Simulation summary

## trigonal ordered MoS$_{0.5}$Te$_{1.5}$ (P3m1), P3m1 chemical order, 18% hetero-pairs
HSE results
remark: doubtful: it includes the strain energy of another functional's geometry
energy relative to the P3m1 ordering with 22% unlike pairs: 0.154 meV atom⁻¹